formula; space group; case; functional; remark; result
delafossite LaCuO2; R-3m; +1.2% biaxial strain in the (0001) plane; rev-vdW-DF2; doubtful: the differences between the cells may be largely numerical noise or rounding; softest optical mode frequency at q = 0 (negative if unstable) 106.5 1/cm
ZrTi2Se6; R-3; +1.5% biaxial strain in the (0001) plane; HSE06+D3(BJ); -; average volume per atom 22 A^3/atom
ClHI2Rb4; Cmmm; -; DFT-PBEsol; -; E_f -1.3 eV per atom
Ge7Si; Cm; -; hybrid DFT (HSE06); -; average volume per atom 23 A^3/atom